Compound, Symmetry, Method, Remark, Computed band gap [eV]
Nd2(CN2)NCl, Cmmm, r2SCAN+rVV10, 4f levels left out, 1.89
CaCu5-type SrCu5, P6/mmm, optB86b-vdW, -, 0.00
HfZr2N4, Pnma, r2SCAN, -, 1.42
Sc3N2S, P-3m1, r2SCAN, -, 0.00